Calculated properties

r2SCAN on HSE06 geometries run on 3C-SiC in F-43m, Cu on Si's site, 3C polytype, charge -2, spin 1/2, about C1 symmetry, nucleus: Cu with 4 C at 2.01 to 2.04 Å, part of the defect and with the most spin (remark: not checked against measurements) finished: quadrupole coupling eQVzz/h of ⁶³Cu = 31.9 MHz
PBEsol on HSE06 geometries run on α-Al2O3 in R-3c, C on O's site next to interstitial Cu, charge 0, spin 1/2, about C1 symmetry, nucleus: Cu with 1 C at 1.91 Å, 5 O at 2.04 to 2.10 Å and 2 Al at 2.21 to 2.23 Å, part of the defect and with the most spin (remark: not checked against measurements) finished: quadrupole coupling eQVzz/h of ⁶³Cu = -30.5 MHz
PBEsol on HSE06 geometries run on hexagonal La2O3, point defect Cu_La, charge -1, spin 1/2, about Cs symmetry, nucleus: Cu with 4 O at 1.93 to 2.12 Å and 2 La at 3.20 Å, part of the defect and with the most spin (remark: not checked against measurements) finished: quadrupole coupling eQVzz/h of ⁶³Cu = 15.1 MHz
r2SCAN on HSE06 geometries run on c-BN, Cu on B's site, charge 0, spin 1, about C2v symmetry, nucleus: Cu with 4 N at 1.79 to 1.82 Å, part of the defect and with the most spin (remark: not checked against measurements) finished: quadrupole coupling eQVzz/h of ⁶³Cu = -77.7 MHz